DFT results

[r²SCAN] Sc4AsSe3 (Cmmm), +3% biaxial strain in the (001) plane, other dimensions held: calculated band gap = 0.00 eV
[HSE12s] wurtzite MgTe, (0001) plane strained biaxially by -0.75% (remark: without LO-TO splitting): highest zone-center phonon frequency = 270 cm-1
[HSE06] RhAu (Fddd): density of states within about 0.4 eV of the Fermi level = 0.478 states/eV per atom, spin polarisation near the Fermi level = -53.33 %, largest spin moment on one atom = 1.216 μB
[HSE06] HgInAlTe4 (I-4, #82): calculated smallest direct gap = 1.507 eV, hole mass (harmonic mean over directions) = 0.254 m_e
[HSE06] AgCu2PSe4 (I-42m, #121): calculated smallest direct gap = 1.250 eV, hole mass (harmonic mean over directions) = 0.273 m_e
[r2SCAN+D3(BJ)] GeS2 (P2_1/c, #14): formation energy = -0.47 eV/atom; vs observed: GeS2 (phase not stated): formation enthalpy = -125.4 kJ/mol (298 K)
[HSEsol] ZrNbV2Ge2 (P4mm, #99): volume = 15.5 Å³/atom
[LDA] VIrRh2 (P4/mmm): calculated band gap = 0.00 eV